Computed values

We ran r²SCAN on tetragonal YPt2CuAl in I-4m2 and found that its width of hyperbolic range is 0.00 eV and its mean interband ε2 from 800 to 2500 nm is 44.

When BaSrPd2Al4 in Amm2 is calculated with r²SCAN, the width of hyperbolic range is 0.00 eV and the mean interband ε2 from 800 to 2500 nm is 32.

We ran r²SCAN on tetragonal YRh2In in P4/mmm and found that its width of hyperbolic range is 0.00 eV and its mean interband ε2 from 800 to 2500 nm is 35.

We ran r²SCAN on tetragonal LaY2Ag in P4/mmm and found that its width of hyperbolic range is 0.00 eV and its mean interband ε2 from 800 to 2500 nm is 38.

We ran r²SCAN on BaRh2In9 in P6/mmm and found that its width of hyperbolic range is 0.00 eV and its mean interband ε2 from 800 to 2500 nm is 42.

We ran r²SCAN on AgAuAl in I4mm and found that its width of hyperbolic range is 0.00 eV and its mean interband ε2 from 800 to 2500 nm is 26.

We ran r²SCAN on tetragonal YAuGa6 in P4/mmm and found that its width of hyperbolic range is 0.00 eV and its mean interband ε2 from 800 to 2500 nm is 61.

We ran r²SCAN on Nb3Ru in P4/mmm and found that its width of hyperbolic range is 0.00 eV and its mean interband ε2 from 800 to 2500 nm is 56.

We ran r²SCAN on orthorhombic Y6InGa2 in Immm and found that its width of hyperbolic range is 0.00 eV and its mean interband ε2 from 800 to 2500 nm is 34.

We ran r²SCAN on orthorhombic ScMg5In2 in Amm2 and found that its width of hyperbolic range is 0.00 eV and its mean interband ε2 from 800 to 2500 nm is 54.

We ran r2SCAN+rVV10 on In2SnSbTe4 in P2/m and found that its width of hyperbolic range is 0.00 eV and its mean interband ε2 from 800 to 2500 nm is 43.

When tetragonal RuPd2Al3 in P4/mmm is calculated with r²SCAN, the width of hyperbolic range is 0.00 eV and the mean interband ε2 from 800 to 2500 nm is 18.

We ran r²SCAN on Ni2CuAuZn4 in R-3m and found that its width of hyperbolic range is 0.00 eV and its mean interband ε2 from 800 to 2500 nm is 22.

We ran r²SCAN on rhombohedral MgAg2Ga2 in R-3m and found that its width of hyperbolic range is 0.00 eV and its mean interband ε2 from 800 to 2500 nm is 33.

We ran r²SCAN on Sr2Rh4InAs3 in P-4m2 and found that its width of hyperbolic range is 0.00 eV and its mean interband ε2 from 800 to 2500 nm is 36.

When PtZnSi in Pnma is calculated with r²SCAN, the width of hyperbolic range is 0.00 eV and the mean interband ε2 from 800 to 2500 nm is 41.